{"compound": "titanium molybdenum antimonide (TiMo5Sb2)", "space_group": "P-4m2", "method": "DFT-HSE06", "computed VBM–CBM gap [eV]": 0.0}
{"compound": "La2Ru4SiGe3N2", "space_group": "Amm2", "method": "BEEF-vdW", "formation energy per atom [eV atom⁻¹]": -0.5}
{"compound": "Co2Pt8ZnCd", "space_group": "I4/mmm", "system": "at 15 GPa", "method": "MVS", "DOS within ~0.4 eV of EF [states/eV per atom]": 0.604, "spin polarisation of the electronic states near the Fermi level [%]": -46.15, "highest spin moment of any atom [μ_B]": 2.203}
{"compound": "chalcopyrite CuGaS2", "space_group": "I-42d", "system": "-3% uniaxial strain along [110]", "method": "HISS+SOC", "lowest q = 0 optical phonon frequency ν_opt (minus sign if imaginary) [cm-1]": 84.83}
{"compound": "Zr4CN", "space_group": "Cmmm", "system": "+2% biaxial strain in the (010) plane", "method": "DFT-PBEsol", "DOS within ~0.2 eV of EF [states/eV per atom]": 0.623, "E(ε) − E(0) [meV/atom]": 14.19, "average in-plane stress (tensile positive) [GPa]": 6.825}
{"compound": "Mg6NPAs2", "space_group": "Fm-3m", "method": "DFT-PBEsol", "computed VBM–CBM gap [eV]": 0.8}
{"compound": "orthorhombic NiGe", "space_group": "Pnma", "system": "ε_biax = -0.8% in the (010) plane", "method": "MACE-MPA-0 (machine-learned potential)", "lowest q = 0 optical phonon frequency ν_opt (minus sign if imaginary) [cm-1]": 93.10}
{"compound": "LaMgAsO", "space_group": "P4/nmm", "method": "DFT-r2SCAN", "atomic volume [A^3/atom]": 20}
{"compound": "Sb2OSe2", "space_group": "C2/m", "method": "r2SCAN+D3(BJ)", "atomic volume [A^3/atom]": 24}
{"compound": "hafnium vanadium carbide (Hf3VC4)", "space_group": "Pm-3m", "method": "DFT (LDA)", "bulk modulus B0 [GPa]": 269}
{"compound": "Ta-Ni-In compound TaNi2In", "space_group": "Fm-3m", "method": "DFT (LDA)", "atomic volume [A^3/atom]": 14}
{"compound": "sodium lithium hydride (NaLi3H4)", "space_group": "Pm-3m", "method": "DFT-PBEsol", "formation energy per atom [eV atom⁻¹]": -0.3}
{"compound": "Ta-Nb-Mo-Rh compound TaNb2Mo2Rh", "space_group": "I4mm", "system": "8 GPa", "method": "r2SCAN+SOC", "DOS within ~0.4 eV of EF [states/eV per atom]": 0.626}
{"compound": "Sr-Cd-Ag-In compound Sr4CdAg3In4", "space_group": "Pm", "method": "SevenNet-0 (machine-learned potential)", "speed of sound (shear waves, polycrystal) [km s⁻¹]": 1.433, "Debye temperature ΘD from the average sound velocity [K]": 156.5}
{"compound": "Be2Mg2Se3Te", "space_group": "R3m", "method": "N12", "CBM effective mass [m₀]": 0.21}
{"compound": "strontium copper cobalt silicide (Sr2CuCoSi2)", "space_group": "P-4m2", "method": "SevenNet-0 (machine-learned potential)", "remark": "without LO-TO splitting", "highest optical phonon frequency at Γ [cm-1]": 369}
{"compound": "lutetium gold silicide (LuAuSi)", "space_group": "P63/mmc", "method": "MACE-MPA-0 (machine-learned potential)", "lowest q = 0 optical phonon frequency ν_opt (minus sign if imaginary) [cm-1]": -88.72}
{"compound": "Hf-Mn-Pd-Rh compound HfMnPdRh", "space_group": "F-43m", "method": "DFT-HSE06", "atomic volume [A^3/atom]": 16}
{"compound": "rubidium sodium indium iodide (Rb2NaInI4)", "space_group": "P2/m", "method": "r2SCAN+SOC", "formation energy per atom [eV atom⁻¹]": -1.4}
{"compound": "strontium zinc gallium silicide (SrZn2GaSi)", "space_group": "I4mm", "method": "DFT-HSE06", "computed VBM–CBM gap [eV]": 0.0}
{"compound": "Ba3SeO6", "space_group": "R-3", "method": "DFT-PBEsol", "atomic volume [A^3/atom]": 16}
{"compound": "La-Zn-Al compound LaZn3Al", "space_group": "I4mm", "method": "WC", "atomic volume [A^3/atom]": 19}
{"compound": "Ta3ZrC4", "space_group": "P-6m2", "method": "DFT-PBEsol", "DOS within ~0.2 eV of EF [states/eV per atom]": 0.440, "Voigt–Reuss–Hill shear modulus [GPa]": 145.7, "E_Hill [GPa]": 377.5, "elastic stiffness constant C11 [GPa]": 549.4, "elastic stiffness constant C12 [GPa]": 171.6, "elastic stiffness constant C13 [GPa]": 202.1}
{"compound": "La-Cu-In compound LaCu4In", "space_group": "F-43m", "method": "DFT (LDA)", "remark": "doubtful: it includes the strain energy of another functional's geometry", "formation energy per atom [eV atom⁻¹]": -0.2}
{"compound": "ZrS2", "space_group": "P63mc", "system": "-4.5% biaxial strain in the (0001) plane", "method": "r2SCAN+D3(BJ)", "atomic volume [A^3/atom]": 21}
{"compound": "Sc2TeS", "space_group": "R-3m", "method": "DFT-r2SCAN", "electron-phonon resistivity at 300 K [uOhm cm]": 70}
{"compound": "Ga6P2As3Sb", "space_group": "P-4m2", "system": "+3% (001) biaxial strain, out-of-plane dimension fixed", "method": "GFN1-xTB (tight binding)", "remark": "without LO-TO splitting", "highest optical phonon frequency at Γ [cm-1]": 291}
{"compound": "magnesium lead tin selenide (Mg2PbSnSe4)", "space_group": "P2/m", "method": "DFT-HSE06", "atomic volume [A^3/atom]": 24}
{"compound": "Ru-Rh-Co compound Ru2RhCo", "space_group": "P2/m", "system": "lattice parameters set to Ru2RhPt values", "method": "DFT-PBEsol", "DOS within ~0.2 eV of EF [states/eV per atom]": 1.401, "average electron speed at the Fermi level [10⁵ m/s]": 3.824, "spin polarisation of the electronic states near the Fermi level [%]": 1.02, "highest spin moment of any atom [μ_B]": 1.035, "direction-averaged ωp [eV]": 7.489, "ρ0λ averaged over transport directions [10⁻¹⁶ Ω m²]": 4.548}
{"compound": "Zr-Nb-Al compound ZrNbAl4", "space_group": "P6/mmm", "method": "mBEEF", "atomic volume [A^3/atom]": 17}
{"compound": "MgAuAs", "space_group": "P63mc", "method": "DFT-HSE06", "computed VBM–CBM gap [eV]": 0.0}
{"compound": "Cs3Bi3SeS5", "space_group": "Cm", "method": "r2SCAN+D4", "orientationally averaged electronic relative permittivity εr,∞": 7.122, "polarization-averaged long-wavelength refractive index": 2.669}